r2SCAN run on InGaZnO₄ in the amorphous state, O atom (bonded to 2 In and 1 Ga; 3.17 Å from the defect) at interstitial H (charge +1; as a hydroxyl; nearest metals Zn at 2.5 Å, Ga at 2.5 Å, In at 2.6 Å, In at 3.4 Å and In at 3.4 Å) (remark: such values missed their lab check; a learned potential made the glass) finished: ¹⁷O C_Q = 5.76 MHz, quadrupole asymmetry parameter η = 0.42